Calculations on interstitial H near the interface of Hf0.5Zr0.5O2/SiO2 on Si(001) (0.7 Å into the amorphous SiO2 from interface 2, the first interface of SiO2 with Hf0.5Zr0.5O2, bonded to 1 O at charge +1, bonded to 1 Si at charge -1) with HSE (remark: one site in one model; includes a wider rearrangement of the stack; its depth differs with its charge; this method missed its lab check; includes rebonding) yield a mass-weighted displacement ΔQ between the charge states (+1/-1) of 13.5 amu^½ Å.

With RPBE on r²SCAN geometries, we obtain for V-for-Ru substitution in amorphous Ru$_{72}$B$_{28}$ (averaged over sites) (remark: not checked against measurements; a learned potential made the glass; sites were chosen for an easy hop of the host's atom) a binding energy to a neighbouring Ru vacancy (positive if they attract) of -0.04 eV and a barrier to hop into a neighbouring Ru vacancy of 0.56 eV.

Calculations on the C–Ta complex (C$_\text{O}$–Ta$_\text{Zr}$) in monoclinic zirconia (P2$_{1}$/c) (global-minimum configuration found for each charge state) with HSE (remark: not checked against measurements) yield a change in formation energy at a hydrostatic volume change of -1.5% (charge -1, Fermi level at the valence band top) of 37 meV, a change in formation energy at a hydrostatic volume change of +1.5% (charge -1, Fermi level at the valence band top) of -9 meV, a change in formation energy at -2% biaxial strain in the (001) plane (charge -1, Fermi level at the valence band top) of 95 meV, a change in formation energy at +2% biaxial strain in the (001) plane (charge -1, Fermi level at the valence band top) of -25 meV, a change in formation energy at -1% strain under uniaxial stress along [100] (charge -1, Fermi level at the valence band top) of 45 meV and a change in formation energy at +1% strain under uniaxial stress along [100] (charge -1, Fermi level at the valence band top) of -38 meV.

With binary-encounter-Bethe (BEB) theory on G0W0 levels//ωB97X-D3(BJ), we obtain for gaseous CoH(chd) (name: (1,3-cyclohexadiene)hydridocobalt) (remark: not checked against measurements) a total electron-impact ionization cross section at 50 eV of 18.2 Å², a total electron-impact ionization cross section at 70 eV of 19.5 Å², a total electron-impact ionization cross section at 100 eV of 19.3 Å², a total electron-impact ionization cross section at 200 eV of 15.9 Å², a total electron-impact ionization cross section at 500 eV of 9.80 Å² and a total electron-impact ionization cross section at 1000 eV of 6.08 Å².